| Crystal | Space group | Case | Functional | Volume [A^3/atom] |
|---|---|---|---|---|
| TaVNb$_{2}$C$_{2}$N$_{2}$ | Pm | SL with (m, n) = (1, 1) | DFT-PBEsol | 10.4 |
| Mo2CrVN4 | P-3m1, #164 | 2 + 2 superlattice | MACE-MPA-0 (machine-learned potential) | 9.4 |